Calculated properties

r2SCAN+rVV10 run on Rb3Lu2Sc7Te12 [C2/m], species: Rb finished: mean energy to give off all its Rb as a solid = 1.27 eV per Rb atom, gravimetric rubidium release capacity = 10.5 %